ordered In0.5Al0.5P (P-4m2), rhenium atom occupying an indium lattice site (Re_In); r2SCAN with HSE06 band edges (remark: spin-orbit coupling matters here, and is left out; less sure for a partly filled d or f shell; a charge may not be stable); transition level above valence band (+2/+1) 0.27 eV; transition level below conduction band (+2/+1) 2.00 eV